Simulation summary

- Fe1 Pt1 Sc2 [P4/mmm, no. 123]: GGA-PBEsol (remark: doubtful) Fermi velocity averaged over the Fermi surface 5.534 10⁵ m/s
- Al1 Ca2 Rh1 [R3m, no. 160]: GGA-PBEsol (remark: doubtful) Fermi velocity averaged over the Fermi surface 4.224 10⁵ m/s
- Fe1 Ru1 Sc1 Ta1 [F$\bar{4}$3m, no. 216]: GGA-PBEsol (remark: doubtful) Fermi velocity averaged over the Fermi surface 2.759 10⁵ m/s
- Cu1 La1 Pd1 Y1 [F$\bar{4}$3m, no. 216]: r2SCAN+SOC (remark: doubtful) Fermi velocity averaged over the Fermi surface 4.293 10⁵ m/s